DFT results

scalar-relativistic Hartree-Fock gives a pair of neutral Li and Ba atoms in vacuum (most stable electronic state found within the spin-unrestricted approach) (remark: unlike r2SCAN's) a net number of unpaired spins (0.1 Å apart) of 5, a net number of unpaired spins (0.125 Å apart) of 1, a net number of unpaired spins (0.35 Å apart) of 1, a net number of unpaired spins (0.4 Å apart) of 1 and a net number of unpaired spins (2.4 Å apart) of 1.
rev-vdW-DF2 predicts that EtCpH on Ir(111) (EtCpH: 1-ethylcyclopentadiene) (remark: this method missed its lab check) has an adsorption energy (negative if bound) of -2.56 eV and a formation energy (against CH4(g) and H2(g)) of 4.54 eV.
RPBE ΔSCF on r²SCAN+rVV10 geometries gives an N atom (bonded to 3 C) of gaseous ethyldimethylamine (NEtMe2) (single molecule in vacuum) a core-level N 1s binding energy (from the vacuum level, calibrated to one measured line) of 404.54 eV and a core-level N 1s binding-energy shift (relative to N bonded to 3 H in gaseous NH3) of -0.98 eV.
HSE gives substitutional N at the O site in a-InGaZnO with In:Ga:Zn = 3:2:1 (O site originally coordinated by Ga (1.97 Å) and three In (2.12, 2.19 and 2.22 Å)) (remark: a learned potential made the glass; not checked against measurements, and a related check on crystals missed; a single hole may be bound too weakly; one site in one model) a transition level below conduction band (+1/0) of 1.08 eV, a transition level below conduction band (0/-1) of 0.59 eV, a transition level above valence band (+1/0) of 1.30 eV and a transition level above valence band (0/-1) of 1.79 eV.
DD-r²SCAN gives Mn on Si's site in diamond cubic Si (space group Fd-3m) (in its lowest form at each charge) an isotropic principal value of the elastic dipole (positive if it expands the crystal) (charge +1, Fermi level at the valence band top) of 3.0 eV.
HSE06-D3(BJ)//r²SCAN+rVV10 gives the reaction Zr(CH3)2* + F* + Al(CH3)3(g) → Zr(CH3)3* + AlF(CH3)2(g) at a top Zr atom (originally bonded to 6 F) on β-ZrF4(-111) (1.80 nm² cell) (remark: not checked against measurements) a reaction energy of the ligand's uptake of 0.60 eV.
r²SCAN gives the IDB* inversion domain boundary on (112̄0) in silicon carbide (SiC) (space group P6₃mc, no. 186) an expansion normal to the fault of 0.031 Å.
transition-state theory on optB88-vdW//r²SCAN+rVV10 gives the reaction Mo(CO)6 → Mo(CO)5* + CO* at a full inhibitor layer of (dimethylamino)trimethylsilane (bound by SiMe3(NMe2) → SiC5H14N* + ½ H2; 2.0 per nm²), less one molecule per cell, on bare W(110) (1.48 nm² cell, gas at 10 Pa) (remark: not checked against measurements; an upper limit; with estimated vibrations) a log10 of the reaction probability per collision (250 °C) of 0.0.
GGA-PBEsol predicts that anatase TiO₂:Ge (4 Ge_Ti per 8 f.u.) (SQS, no configurational averaging, zero stress, space group: P2221, axes: ideal anatase cell, a ≤ b) (remark: not checked against measurements) has a lattice constant a of 3.728 Å, a lattice constant b of 3.728 Å, a lattice constant c of 9.475 Å and a volume per formula unit of 32.91 Å³.
CCSD(T)//ωB97X-D3(BJ) gives the gas-phase dissociative electron attachment e⁻ + MoCl3(OMe) → MoCl2(OMe)⁻ + Cl (remark: not checked against measurements) a thermochemical threshold energy at 0 K of 1.64 eV.
RPBE-D3//r²SCAN+rVV10 predicts that (benzene)(1,3-cyclohexadiene)ruthenium adsorbed on β-Si3N4(0001) with 6.0 NH2 and 6.0 NH per nm² (molecular adsorption, coverage 0.67 nm⁻²) (remark: not checked against measurements) has an adsorption energy (negative if bound) of -0.68 eV.
HSE06 on r²SCAN geometries gives an O atom (neighbours Ga at 1.85 Å (which has 4 O), In at 2.12 Å (5 O), In at 2.19 Å (4 O); 3.22 Å from the defect) at an O vacancy (charge +1; the missing O was bonded to 1 In and 3 Zn; nearest metals Zn at 1.9 Å, Zn at 2.0 Å, In at 2.2 Å, Zn at 2.4 Å and Ga at 3.4 Å) in amorphous InGaZnO4 (remark: a learned potential made the glass; it may ionize in a larger cell; this form is never the stable one in HSE06) a net s spin on the atom (in its PAW sphere) of 0.013 electrons and a net p spin on the atom (in its PAW sphere) of 0.039 electrons.
scalar-relativistic r²SCAN predicts that a pair of neutral Sn and Ba atoms in vacuum (most stable electronic state found within the spin-unrestricted approach) (remark: spin-contaminated, so the true ground state's may differ) has a net number of unpaired spins (0.6 Å apart) of 0.00.
vdW-DF2 gives SiMe3Cl adsorbed on bare Ti(0001) (coverage 0.84 per nm², intact) (remark: the same calculation in r2SCAN+rVV10 missed its lab check; at best metastable, as a reacted form is lower in r2SCAN+rVV10) an adsorption energy (negative if bound) of -0.51 eV.
LDA predicts that Pca21-phase Hf₀.₅Zr₀.₅O₂ doped with 3.12% Y and 3.12% Sc (cation-site basis) and containing 1.56% compensating O vacancies (O-site basis) (zero external stress, one Hf₁₅Zr₁₅YScO₆₃ SQS supercell, one domain, index 1 for the long axis and 3 for the polar axis, pointing along P relative to fluorite) (remark: not checked against measurements) has a piezoelectric constant d33 of -2.8 pm/V, a piezoelectric constant d31 of -0.5 pm/V, a piezoelectric constant d32 of -2.3 pm/V, a piezoelectric constant d15 of -1.3 pm/V, a piezoelectric constant d24 of 8.8 pm/V and a piezoelectric constant d33,f of a clamped film (along c) of -3.80 pm/V.
PBE0-D3(BJ) predicts that the gas-phase reaction HN(CH3)2 → CH3NH + CH3 has a reaction enthalpy at 298 K of 330.2 kJ/mol and a reaction entropy at 298 K and 1 bar of 168 J/(mol K).